DFT results

LiRuIn2 [Fm-3m] by r2SCAN + Boltzmann transport with electron-phonon scattering (remark: this method missed its lab check) → phonon-limited resistivity at 295 K 11.3 μΩ cm, electron mean free path at 295 K, as ρλ over the phonon-limited resistivity 8.79 nm